According to HSE06, V_O + F near the interface of a-Al2O3 on a-SiO2 (d_int = 2.1 Å (in a-Al2O3, from interface #1)) (remark: one site in one model; shallow levels aren't counted; includes a wider rearrangement of the stack) has a stable charge state at the a-Al2O3 VBM of 1 e and an equilibrium charge state at EF = EC in a-Al2O3 of -1 e.